Computed values

Q: What does scalar-relativistic r2SCAN give for a single gas-phase pair of neutral S and Ar atoms (lowest electronic state found, relative to the separate atoms) (remark: not checked against measurements)?
A: The interaction potential at an internuclear distance of 0.15 Å is 10224.8 eV, the interaction potential at an internuclear distance of 0.2 Å is 5875.0 eV, the interaction potential at an internuclear distance of 0.25 Å is 3717.4 eV, the interaction potential at an internuclear distance of 0.3 Å is 2558.8 eV, the interaction potential at an internuclear distance of 0.35 Å is 1818.6 eV and the interaction potential at an internuclear distance of 0.4 Å is 1289.4 eV.

Task: estimate the scalar-relativistic r2SCAN result for an isolated pair of neutral Cr and Br atoms (lowest electronic state found, relative to the separate atoms) (remark: not checked against measurements).
Answer: interaction potential at an internuclear distance of 0.6 Å 785.3 eV, interaction potential at an internuclear distance of 0.7 Å 476.1 eV, interaction potential at an internuclear distance of 0.8 Å 294.4 eV, interaction potential at an internuclear distance of 0.9 Å 182.6 eV, interaction potential at an internuclear distance of 1 Å 115.2 eV and interaction potential at an internuclear distance of 1.1 Å 73.94 eV

Task: estimate the scalar-relativistic Hartree-Fock result for an isolated pair of neutral Si and S atoms (lowest electronic state found, relative to the separate atoms) (remark: not checked against measurements).
Answer: interaction potential at an internuclear distance of 0.4 Å 1108.8 eV, interaction potential at an internuclear distance of 0.45 Å 813.3 eV, interaction potential at an internuclear distance of 0.5 Å 599.4 eV, interaction potential at an internuclear distance of 0.6 Å 343.9 eV, interaction potential at an internuclear distance of 0.7 Å 211.9 eV and interaction potential at an internuclear distance of 0.8 Å 138.0 eV

Task: estimate the scalar-relativistic r2SCAN result for a single gas-phase pair of neutral Pd and Te atoms (lowest electronic state found, relative to the separate atoms) (remark: not checked against measurements).
Answer: interaction potential at an internuclear distance of 0.8 Å 662.2 eV, interaction potential at an internuclear distance of 0.9 Å 416.5 eV, interaction potential at an internuclear distance of 1 Å 268.2 eV, interaction potential at an internuclear distance of 1.1 Å 172.8 eV, interaction potential at an internuclear distance of 1.2 Å 110.2 eV and interaction potential at an internuclear distance of 1.3 Å 69.76 eV

Q: What does scalar-relativistic r2SCAN give for a single gas-phase pair of neutral Mn and Cu atoms (lowest electronic state found, relative to the separate atoms) (remark: not checked against measurements)?
A: The interaction potential at an internuclear distance of 2 Å is -1.269 eV and the interaction potential at an internuclear distance of 2.2 Å is -1.743 eV.

Task: estimate the scalar-relativistic LDA result for a single gas-phase pair of neutral Zn and Ir atoms (lowest electronic state found, relative to the separate atoms) (remark: not checked against measurements).
Answer: interaction potential at an internuclear distance of 0.8 Å 450.7 eV and interaction potential at an internuclear distance of 0.9 Å 269.4 eV

Q: What does scalar-relativistic PBE0 give for a single gas-phase pair of neutral Ca and Ti atoms (lowest electronic state found, relative to the separate atoms) (remark: not checked against measurements)?
A: The interaction potential at an internuclear distance of 0.2 Å is 8462.7 eV, the interaction potential at an internuclear distance of 0.25 Å is 5362.7 eV, the interaction potential at an internuclear distance of 0.3 Å is 3522.7 eV, the interaction potential at an internuclear distance of 0.35 Å is 2403.6 eV, the interaction potential at an internuclear distance of 0.4 Å is 1683.4 eV and the interaction potential at an internuclear distance of 0.45 Å is 1213.8 eV.

Task: estimate the scalar-relativistic MP2 result for a single gas-phase pair of neutral Ar and Cr atoms (lowest electronic state found, relative to the separate atoms) (remark: not checked against measurements).
Answer: interaction potential at an internuclear distance of 2 Å 1.755 eV, interaction potential at an internuclear distance of 2.2 Å 0.868 eV, interaction potential at an internuclear distance of 2.4 Å 0.465 eV, interaction potential at an internuclear distance of 2.6 Å 0.268 eV, interaction potential at an internuclear distance of 2.8 Å 0.159 eV and interaction potential at an internuclear distance of 3 Å 0.092 eV

Q: What does scalar-relativistic MP2 give for a single gas-phase pair of neutral Mn and Te atoms (lowest electronic state found, relative to the separate atoms) (remark: not checked against measurements)?
A: The interaction potential at an internuclear distance of 0.7 Å is 639.0 eV, the interaction potential at an internuclear distance of 0.8 Å is 397.8 eV, the interaction potential at an internuclear distance of 0.9 Å is 256.8 eV, the interaction potential at an internuclear distance of 1 Å is 167.3 eV, the interaction potential at an internuclear distance of 1.1 Å is 106.6 eV and the interaction potential at an internuclear distance of 1.2 Å is 69.94 eV.

Task: estimate the scalar-relativistic ωB97M-V result for a single gas-phase pair of neutral Li and Mn atoms (lowest electronic state found, relative to the separate atoms) (remark: not checked against measurements).
Answer: interaction potential at an internuclear distance of 2.2 Å 0.478 eV and interaction potential at an internuclear distance of 2.4 Å 0.063 eV

Q: What does scalar-relativistic MP2 give for an isolated pair of neutral Fe and Ga atoms (lowest electronic state found, relative to the separate atoms) (remark: not checked against measurements)?
A: The interaction potential at an internuclear distance of 2.2 Å is -0.125 eV.

Task: estimate the scalar-relativistic ωB97M-V result for a single gas-phase pair of neutral S and Ru atoms (lowest electronic state found, relative to the separate atoms) (remark: not checked against measurements).
Answer: interaction potential at an internuclear distance of 1.2 Å 36.70 eV, interaction potential at an internuclear distance of 1.3 Å 21.16 eV, interaction potential at an internuclear distance of 1.4 Å 11.32 eV, interaction potential at an internuclear distance of 1.5 Å 5.166 eV, interaction potential at an internuclear distance of 1.6 Å 1.381 eV and interaction potential at an internuclear distance of 1.8 Å -2.621 eV